DFT results

Cd$_{2}$Mg$_{2}$S$_{3}$Te [Pmmm], P = 8 GPa / r2SCAN / density of states within about 0.2 eV of the Fermi energy 0.052 states/eV per atom
NbTiO$_{4}$ [I$\bar{4}$m2] / r2SCAN / density of states within about 0.2 eV of the Fermi energy 0.411 states/eV per atom / electron spin polarization in an energy window around E$_{F}$ 78.70 % / largest atomic spin magnetic moment 0.404 μB
CaPbH$_{4}$ [P$\bar{6}$m2] / LDA / density of states within about 0.2 eV of the Fermi energy 0.060 states/eV per atom
TaCr3Si4 [R3], +3% uniaxial strain along [0001], other dimensions held / PBEsol / density of states within about 0.2 eV of the Fermi energy 0.922 states/eV per atom / strain energy per atom 12.62 meV/atom / tension-positive uniaxial stress 10.29 GPa
Mn$_{3}$Ni$_{3}$Sn$_{2}$ [P4mm] / LDA (VWN) / density of states within about 0.2 eV of the Fermi energy 0.775 states/eV per atom / electron spin polarization in an energy window around E$_{F}$ -2.46 % / largest atomic spin magnetic moment 2.643 μB
Sn$_{5}$Ge$_{4}$Si [Cm], uniaxially strained by +3% along [010] / revTPSS / density of states within about 0.2 eV of the Fermi energy 0.089 states/eV per atom / strain energy per atom 5.597 meV/atom / tension-positive uniaxial stress 2.067 GPa
RuNiAl$_{2}$ [P4/mmm], uniaxially strained by -1% along [100] / r2SCAN / density of states within about 0.2 eV of the Fermi energy 0.332 states/eV per atom / Fermi velocity averaged over the Fermi surface 5.549 10⁵ m/s
PbSi$_{4}$Ge$_{5}$ [I$\bar{4}$m2], -2% (001) biaxial strain / GFN1-xTB (tight binding) / density of states within about 0.2 eV of the Fermi energy 0.103 states/eV per atom
RuNiSi$_{4}$ [R$\bar{3}$m] / LDA / density of states within about 0.2 eV of the Fermi energy 0.351 states/eV per atom
InBi [F$\bar{4}$3m] / MS2 (remark: doubtful) / density of states within about 0.2 eV of the Fermi energy 0.072 states/eV per atom
NbTi$_{3}$C$_{4}$ [Pmmm], -1.2% (001) biaxial strain / AM05 (remark: doubtful: the k-mesh, or the interpolation on it, may be too coarse) / density of states within about 0.2 eV of the Fermi energy 0.241 states/eV per atom
PtCu$_{2}$Al [R3m] / PBEsol / density of states within about 0.2 eV of the Fermi energy 0.245 states/eV per atom
RbAu$_{5}$ [P6/mmm], under +1.8% shear between [1$\bar{1}$00] and [11$\bar{2}$0] / r2SCAN+D4 / density of states within about 0.2 eV of the Fermi energy 0.211 states/eV per atom
Li$_{3}$Zn [Fm$\bar{3}$m] / PBE / density of states within about 0.2 eV of the Fermi energy 0.463 states/eV per atom / Fermi velocity averaged over the Fermi surface 7.388 10⁵ m/s
CeLaSb$_{2}$Te$_{2}$ [P4mm], uniaxially strained by -1% along [100] / PBEsol (remark: doubtful) / density of states within about 0.2 eV of the Fermi energy 1.036 states/eV per atom / electron spin polarization in an energy window around E$_{F}$ 71.87 %
AgCu2Al [R3m] / SCAN / density of states within about 0.2 eV of the Fermi energy 0.261 states/eV per atom
CsBi$_{2}$ [Fd$\bar{3}$m] / PBE+D3 (remark: doubtful) / density of states within about 0.2 eV of the Fermi energy 0.726 states/eV per atom
TiN [Fm$\bar{3}$m], lattice fixed to that of ZrN / revPBE / density of states within about 0.2 eV of the Fermi energy 0.624 states/eV per atom / Fermi velocity averaged over the Fermi surface 5.192 10⁵ m/s
K$_{4}$Cd$_{2}$CS$_{2}$ [P4/mmm], P = 2 GPa / PBE / density of states within about 0.2 eV of the Fermi energy 0.468 states/eV per atom
Co$_{2}$PdSi$_{6}$ [P$\bar{3}$m1] / r2SCAN / density of states within about 0.2 eV of the Fermi energy 0.239 states/eV per atom
Pd3In [Pm-3m] / PBE / density of states within about 0.2 eV of the Fermi energy 0.783 states/eV per atom / Fermi velocity averaged over the Fermi surface 3.583 10⁵ m/s
Cd$_{7}$Ge [P4/mmm] / RPBE / density of states within about 0.2 eV of the Fermi energy 0.399 states/eV per atom
Ga$_{3}$PAsSb [P3m1], (0001) plane strained biaxially by +1.5%, remaining dimensions unchanged / r2SCAN / density of states within about 0.2 eV of the Fermi energy 0.016 states/eV per atom
Zr$_{2}$NP [R$\bar{3}$m] / rev-vdW-DF2 / density of states within about 0.2 eV of the Fermi energy 0.277 states/eV per atom / Fermi velocity averaged over the Fermi surface 3.925 10⁵ m/s